ωB97M-V//ωB97X-D3(BJ) predicts that the gas-phase dissociative ionization e⁻ + HfH2Cl2 → HfHCl2 + H⁺ + 2 e⁻ (remark: not checked against measurements) has a thermochemical threshold energy at 0 K of 16.78 eV. r²SCAN-D4//ωB97X-D3(BJ) gives the gas-phase ion-pair formation e⁻ + SiEt(NMe2)3 → Si(NMe2)3⁺ + C2H5⁻ + e⁻ (remark: not checked against measurements) a thermochemical threshold energy at 0 K of 8.79 eV. r²SCAN-D4//ωB97X-D3(BJ) gives the gas-phase dissociative ionization e⁻ + Zn(OH)(acac) → Zn(OH)⁺ + acac + 2 e⁻ (acac: acetylacetonato) (remark: not checked against measurements) a thermochemical threshold energy at 0 K of 12.87 eV. PBE0-D3(BJ)//ωB97X-D3(BJ) predicts that the gas-phase ion-pair formation e⁻ + CH2Ph → Ph⁺ + CH2⁻ + e⁻ (parent molecule: benzyl radical) (remark: not checked against measurements) has a thermochemical threshold energy at 0 K of 12.96 eV. B2GP-PLYP-D3(BJ)//ωB97X-D3(BJ) predicts that the gas-phase dissociative electron attachment e⁻ + Re(O)Me → ReO⁻ + CH3 (remark: not checked against measurements) has a thermochemical threshold energy at 0 K of 1.89 eV. r²SCAN-D4//ωB97X-D3(BJ) predicts that the gas-phase dissociative electron attachment e⁻ + BuPO3H2 → CH3CH2CH2CH2PO2OH⁻ + H (parent molecule: butylphosphonic acid) (remark: not checked against measurements) has a thermochemical threshold energy at 0 K of 0.78 eV. ωB97M-V//ωB97X-D3(BJ) gives the gas-phase dissociative ionization e⁻ + ZnHBr → ZnH⁺ + Br + 2 e⁻ (remark: not checked against measurements) a thermochemical threshold energy at 0 K of 11.83 eV. CCSD(T)//ωB97X-D3(BJ) predicts that the gas-phase dissociative electron attachment e⁻ + SiHMe2Cl → SiMe2Cl + H⁻ (remark: not checked against measurements) has a thermochemical threshold energy at 0 K of 3.26 eV.